DFT results

Ag5PdAl (P1) | WC (remark: doubtful: it includes the strain energy of another functional's geometry) | E_mix (ref. Ag6Al and Pd6Al, both R-3) -22.49 meV per atom
InGa3Al4As8 (Pm), neutral point defect Va_As (site 6 of 8), supercell size: 64 atoms, reference: pure elements | MACE-MPA-0 (machine-learned potential) | formation energy E_f 3.54 eV
SrRh2SiGe (Cmme) | DFT-r2SCAN | near-Fermi-level density of states (DOS, window half-width ≈ 0.4 eV) 0.482 states/eV per atom
KInGe2O6 (C2/c), point defect Cl_O (site 2 of 3), 1 in every 24 substituted | DFT (LDA) (remark: doubtful: it includes the strain energy of another functional's geometry) | substitution energy E_sub 3.02 eV
InGa2Al3P6 (P3m1), neutral In vacancy, 48-atom cell, from the pure elements | r2SCAN+rVV10 (remark: doubtful) | formation energy E_f 3.85 eV
Zr3GeO8 (I-42m), point defect Cd_Ge, 1 in every 4 substituted | DFT-r2SCAN | net magnetic moment of the simulation cell (spin only) 2 μ_B | maximum local spin moment 0.261 μ_B
Mg2Ru2Sn (P4/mbm) | DFT-PBEsol | min. optical phonon freq. at Γ (imag. as negative) 78.43 cm-1
CdInSbTe (R3m), Si substituting for Sb, 1 in 7 | DFT-r2SCAN | calculated maximum bandgap in the neighbourhood of the Fermi energy 0.548 eV | calculated gap between the highest occupied and lowest unoccupied levels 0.000 eV
ScPtIn2 (Cmcm), (001) surface, 11.4 Å film | DFT-PBEsol | E_surf 1.33 J/m2
chalcopyrite ZnSiAs2 (I-42d) | PET-OMat-S (machine-learned potential) | ΔEf -0.19 eV/atom; vs expt.: formation enthalpy -0.241 eV/atom
ZrNi5B2 (Immm), (100)-oriented surface, film thickness 8.4 Å | r2SCAN+SOC (remark: doubtful: it includes the strain energy of another functional's geometry) | E_surf 2.64 J/m2
Ta4W3Ir (Pmmm) | DFT-r2SCAN | ΔEf -0.27 eV/atom
HfCoPt2 (I4/mmm) | PBEsol+DMFT | maximum PM-phase persistent d-shell moment 1.101 μ_B | instantaneous d-shell moment (maximum over sites) 1.663 μ_B | quasiparticle mass enhancement 1/Z 2.879
ZnWN2 (P63/mmc), (11-20) surface, 5.8 Å film | r2SCAN+SOC | electron affinity χ 3.66 eV
Pt2Cu3 (P42/m) | DFT-HSE06 | calculated Eg 0.00 eV
PtB, thin film exposing the (100) face, ≈8 Å thick, Pt → Pd substitution at the outermost Pt sites | HSE12 | near-Fermi-level density of states (DOS, window half-width ≈ 0.2 eV) 0.313 states/eV per atom